{"formula": "Si(SH) + F⁺ + 2e⁻ channel in the electron ionization of gas-phase SiF(SH)", "xc": "r²SCAN-D4//ωB97X-D3(BJ)", "remark": "not checked against measurements", "thermodynamic threshold energy at 0 K [eV]": 23.53}
{"formula": "gas-phase dissociative electron attachment e⁻ + PMe2(OtBu) → PMe2 + OtBu⁻", "xc": "ωB97M-V//ωB97X-D3(BJ)", "remark": "not checked against measurements", "thermodynamic threshold energy at 0 K [eV]": 1.93}
{"formula": "gas-phase dissociative electron attachment e⁻ + MoEtCl → MoEt⁻ + Cl", "xc": "B2GP-PLYP-D3(BJ)//ωB97X-D3(BJ)", "remark": "not checked against measurements; spin-contaminated", "thermodynamic threshold energy at 0 K [eV]": 4.01}
{"formula": "the gas-phase dissociative ionization e⁻ + PCl2(NHMe) → PCl(NHMe) + Cl⁺ + 2 e⁻", "xc": "r²SCAN-D4//ωB97X-D3(BJ)", "remark": "not checked against measurements", "thermodynamic threshold energy at 0 K [eV]": 16.49}